Computed values

According to GGA-PBEsol, YGaPb (P-62m) has a lattice constant a of 7.666 Å, a unit-cell edge length c of 4.232 Å, a ρ_calc of 8.460 g/cm³, an average distance from each atom to its closest neighbor of 2.860 Å and a minimum atomic pair distance r_min of 2.796 Å. According to GGA-PBEsol, Sc2YN3 (I4/mmm) has a lattice constant a of 3.274 Å, a unit-cell edge length c of 13.79 Å, a ρ_calc of 4.961 g/cm³, an average distance from each atom to its closest neighbor of 2.215 Å and a minimum atomic pair distance r_min of 2.164 Å. According to r²SCAN, a neutral Sb-on-Y antisite in a sheet of GeSbTe4Y (periodic cell with 28 atoms) (remark: doubtful) has an electron affinity (EA) of 3.9 eV. According to GGA-PBE, the (001) surface of rock-salt ScP (Fm-3m) (8.0 Å film) has a surface energy of 0.8 J/m^2.